Computed values

crystal & space group & system & theory & remark & result \\
\hline
RuZn$_4$ intermetallic & I4/m, no. 87 & - & rev-vdW-DF2 & - & density of states within about 0.2 eV of the Fermi energy 0.406 states/eV per atom \\
Ca$_2$MgPd$_4$Sb$_3$ (calcium magnesium palladium antimonide) & P-4m2, no. 115 & point defect Cd$_{Ca}$, sublattice concentration 1/8 & r2SCAN & - & cell length a 4.347 Å; cell parameter along the c axis 11.44 Å; avg. dopant–NN distance (16 neighbors) 3.465 Å; relative variation of the volume per atom -0.775 % \\
MgZn5S5Se & Cm & neutral Mg-on-Zn antisite (site 3 of 5), 36-atom cell, from the pure elements & LDA & doubtful: it includes the strain energy of another functional's geometry & formation energy -1.4 eV \\
YCuAs$_2$ (yttrium copper arsenide) & C2/m, no. 12 & point defect Cu$_{i}^{×}$, 32 atoms per supercell, pure elements as reference & PBEsol & doubtful & formation energy 0.4 eV \\
H2 Na1 O4 S2 & C2, no. 5 & - & HSE06 & - & calculated largest spacing between adjacent energy levels near the Fermi level 5.231 eV; calculated electronic gap between occupied and empty levels 5.231 eV \\
Mg$_2$HgZnS$_4$ (magnesium mercury zinc sulfide) & I-42m, no. 121 & - & HSE06 & - & cell volume per atom 23 Å3/atom \\
CuGaSn & R-3m & (10-11) surface, 11.0 Å film & r2SCAN & - & electron work function 4.4 eV \\
In$_2$S$_3$ (indium sulphide) & P1, no. 1 & point defect Sb$_{S}$ (site 2 of 3), sublattice concentration 1/21 & rVV10 & - & cell length a 3.901 Å; cell parameter along the b axis 3.944 Å; cell parameter along the c axis 9.259 Å; avg. dopant–NN distance (3 neighbors) 2.865 Å; relative variation of the volume per atom 1.619 % \\
Hf4IrAs & P4/mcc & P substituting for As, 1 in 4 & optPBE-vdW & doubtful: it includes the strain energy of another functional's geometry & energy of substitution -0.5 eV \\
C2 Ge5 Si5 & P1, no. 1 & - & LDA & - & density of states within about 0.4 eV of the Fermi energy 0.135 states/eV per atom \\
FeGa3 & P42/mnm & Ta substituting for Fe, 1 in 8 & PET-OMat-S (machine-learned potential) & - & energy of substitution 1.7 eV \\
MgCdHg$_2$S$_4$ (magnesium cadmium mercury sulfide) & I-42m, no. 121 & - & TASK & - & harmonic mean of the directional hole effective masses 0.461 m_e \\
CaCu2Zn2 & I4/mmm & - & PBEsol & - & density of states within about 0.2 eV of the Fermi energy 0.465 states/eV per atom; shear modulus (VRH average) 14.03 GPa; polycrystalline Young's modulus (Hill) 39.58 GPa; second-order elastic constant C$_{11}$ 104.2 GPa; second-order elastic constant C$_{12}$ 39.00 GPa; second-order elastic constant C$_{13}$ 73.29 GPa \\
TaPdTe$_2$ (tantalum palladium telluride) & P2$_1$/c, no. 14 & isolated sheet, 1-layer slab & rVV10 & - & density of states within about 0.2 eV of the Fermi energy 0.540 states/eV per atom \\
PtPd3Ge2Si2 & P4mm & - & PBEsol & - & density of states within about 0.4 eV of the Fermi energy 0.275 states/eV per atom \\
MgZnSe2 & I-42d & - & PBEsol & without LO-TO splitting & highest optical phonon frequency at Γ 291 cm-1 \\